Q: What does HSE12 give for Mg2Zn2SnSiO8 (space group C2/m)?
A: The cell volume per atom is 10 Å^3/atom.

Q: What does vdW-DF-C09 give for GeMg2O6Si (space group C2/m)?
A: The cell volume per atom is 9 Å^3/atom.

Task: estimate the HSE result for CsF4TlZn (space group I4mm).
Answer: cell volume per atom 19 Å^3/atom

Q: What does r²SCAN give for SnGe7Si4 (space group P1)?
A: The cell volume per atom is 23 Å^3/atom.